Simulation summary

Within SevenNet-0 (machine-learned potential), ordered GaAs0.375Sb0.625 (P3m1) is found to have an E_f of -0.20 eV atom⁻¹.
Within MACE-MPA-0 (machine-learned potential), MoRuCo (Amm2) is found to have a V/N of 13.4 A^3/atom.
Within r2SCAN, Ba2WCuO6 (I4/mmm) (-1% (001) biaxial strain) is found to have a largest atomic spin magnetic moment of 0.689 μB, a strain-induced change in total energy of 2.468 meV per atom and a mean in-plane stress (negative in compression) of -2.845 GPa.
Sr2CrTaO6 (P4/mbm) (spins ferromagnetic) was studied in LAK, where its magnetic moment equals 0.30 μB/atom.
PbSn2HgSe4 (Imma) (Imma site ordering, fraction of unlike pairs = 62%) was studied in PET-OMat-S (machine-learned potential), where its shear modulus (VRH average) equals 14.93 GPa, its Young's modulus E in the Hill approximation equals 40.60 GPa, its highest zone-center phonon frequency of the computed cell equals 158.1 cm-1, its relative energy E_rel (reference: P2/m ordering) equals 2.383 meV per atom, its isotropic Poisson ratio (VRH) equals 0.359 and its aggregate compressional wave velocity VP equals 3.071 km/s.
Within TASK, Cd6PbS3Te4 (R3m) is found to have a calculated minimum direct band gap of 0.848 eV.
Within HSE06, Mg3AuAg2 (P4/mmm) is found to have a calculated bandgap energy of 0.00 eV.
sulphur (C2/c) (+4.5% shear deformation between [010] and [001]) was studied in LDA, where its hole effective mass (harmonic mean over directions) equals 0.302 mₑ, its strain-induced change in total energy equals 2.222 meV per atom and its shearing stress equals 0.732 GPa.
Fr3NaBrCl3 (Amm2) was studied in mBEEF, where its electron effective mass m* equals 0.42 mₑ.
Within HSE06, Pt7NiGe4 (C2/m) is found to have a V/N of 14.9 A^3/atom.
Ba2Pb2As2O (I4/mmm) was studied in r2SCAN, where its density of states within about 0.2 eV of the Fermi energy equals 0.105 states/eV per atom.
HfTaSeTe3 (Pm) (+2% biaxial strain parallel to (001), zero out-of-plane strain) was studied in r2SCAN+rVV10, where its density of states within about 0.2 eV of the Fermi energy equals 0.457 states/eV per atom, its strain-induced change in total energy equals 7.711 meV per atom and its mean in-plane stress (negative in compression) equals 2.110 GPa.